DFT results

HSE06 run on InPt5 [P-62m], +1.6% biaxial strain parallel to (0001) finished: calculated energy gap = 0.0 eV
PET-OMAD-S (machine-learned potential) run on rock salt niobium monocarbide, +1% biaxial strain parallel to (110) finished: elastic strain energy = 3.034 meV atom⁻¹, mean in-plane stress (negative in compression) = 4.439 GPa
HSE06+D3 run on MgAt2 [P42/nmc] finished: calculated energy gap = 3.1 eV
BLYP run on CoGe2 (cobalt digermanide) [Pnnm] finished: calculated energy gap = 0.0 eV [experiment: CoGe2 (phase not stated): band gap = 0 eV (metallic, no gap)]
AM05 run on BiRuTiLi [F-43m] finished: conduction-band effective mass = 0.39 m₀
r2SCAN run on Cd4SrBaN4 [C2/m] finished: V/N = 17 Å3/atom
PBEsol run on Ag2GeTe3 [Cm] finished: V/N = 30 Å3/atom
BLYP+U run on CoAuSe2 [P6_3/mmc] finished: V/N = 22 Å3/atom
vdW-DF run on CuZnBaSi [R3m] finished: average DOS within approximately ±0.2 eV of the Fermi level = 0.622 states/eV per atom, Fermi velocity averaged over the Fermi surface = 4.124 10⁵ m/s
HSE06 run on GaCu2Ti [F-43m] (remark: without LO-TO splitting) finished: highest phonon wavenumber at q = 0 (without LO–TO splitting) = 278 1/cm
r²SCANh+SOC run on HgGeF6 [R-3] finished: calculated energy gap = 4.4 eV
PBEsol run on Al3PSb2 [I-4m2], at 3 GPa finished: calculated lowest direct band-gap energy E_dir = 0.757 eV
r2SCAN run on LuF3 [P-3m1] finished: cell parameter a = 3.867 Å, unit-cell edge length c = 4.268 Å, density = 6.969 g/cc, average nearest-neighbor distance = 2.207 Å, mean Lu–neighbor distance (8 nearest neighbors) = 2.244 Å [experiment: LuF3 (Pnma): density = 8.44 g/cm³]
rVV10 run on CoTeI [Pmmn] finished: V/N = 27 Å3/atom
HSE06 run on Zn10TiZr [C2/m] finished: incompressibility = 90 GPa
LMBJ run on SnGa3AlSb2Te [Cm] (remark: doubtful) finished: conduction-band effective mass = 0.15 m₀